Simulation summary

| formula | space group | system | theory | lattice constant a [Å] | lattice constant c [Å] | mean distance from the doped site to its 6 nearest neighbours [Å] | change in volume per atom [%] |
|---|---|---|---|---|---|---|---|
| HfN₂W | P-6m2, No. 187 | O replacing N, 5.56% O | PBE | 2.950 | 5.901 | 2.280 | 0.167 |